According to transition-state theory on r2SCAN+rVV10, the reaction MoOF4 → MoF4* + O* at a full inhibitor layer of butanethiol (bound by BuSH → C4H9S* + ½ H2; 6.1 per nm²), less one molecule per cell, on clean (110) facet of W (surface cell area 1.48 nm², p = 10 Pa) (remark: not checked against measurements; from a constrained structure, not a true saddle; the adsorbed precursor is ionized, so this holds only at about one per cell; the rate leaves out the wait in a deeper state, so may be far too fast; the reference layer relaxed to a lower form; the top may be a constrained point on the way into the layer; with estimated vibrations) has a base-10 logarithm of the per-site net rate in s⁻¹ at 250 °C, assuming no competing reactions of 4.2, a base-10 logarithm of the per-site net rate in s⁻¹ at 400 °C, assuming no competing reactions of 4.2 and a base-10 logarithm of the per-site net rate in s⁻¹ at 550 °C, assuming no competing reactions of 4.1.
According to ωB97M-V//r2SCAN+rVV10, the reaction O-H* + Cu(hfac)2 → O-Cu(hfac)* + Hhfac (Cu(hfac)2 = bis(hexafluoroacetylacetonato)copper) at a full inhibitor layer of (dimethylamino)trimethylsilane (bound by SiMe3(NMe2) + H* → SiC3H9* + C2H7N; 2.8 per nm²), less one molecule per cell, on amorphous SiO2 with 4.1 OH/nm² (1.45 nm² supercell) (remark: not checked against measurements; an unconfirmed saddle; one patch of a glass that a learned potential made; the slab has a lower form) has a transition-state energy relative to the separated reactants of 0.18 eV, a barrier height measured from the adsorbed state of 1.20 eV and an increase in TS energy caused by the inhibitor, relative to the uninhibited surface, each at its best site of 0.54 eV.
At the transition-state theory on r2SCAN+rVV10 level, the reaction Hf(NMe2)4 → Hf(NMe2)3* + NMe2* (Hf(NMe2)4 = tetrakis(dimethylamido)hafnium) on clean (10-10) facet of Ru (surface cell area 0.92 nm², p = 10 Pa) (remark: this method missed its lab check on sticking probabilities; crowded by its periodic images; its electronic state is in doubt; r2SCAN+rVV10's magnetism here may be an artefact; the product can fall back, so it assumes a further step that takes 1 s; with estimated vibrations) shows a base-10 logarithm of the per-site net rate in s⁻¹ at 150 °C, assuming no competing reactions of 0.2, a base-10 logarithm of the per-site net rate in s⁻¹ at 250 °C, assuming no competing reactions of 0.2, a base-10 logarithm of the per-site net rate in s⁻¹ at 350 °C, assuming no competing reactions of 0.1 and a base-10 logarithm of the per-site net rate in s⁻¹ at 450 °C, assuming no competing reactions of 0.1.
According to r2SCAN+rVV10, the reaction O-H* + MoO2Cl2 → O-MoO2Cl* + HCl on amino-functionalized HfO2(001) (monoclinic phase, μ-NH2 coverage 3.8/nm², μ-OH coverage 3.8/nm²) (1.06 nm² supercell) (remark: not checked against measurements; the slab has a lower form) has a ΔE_r for non-interacting reactants going to non-interacting products of -0.73 eV.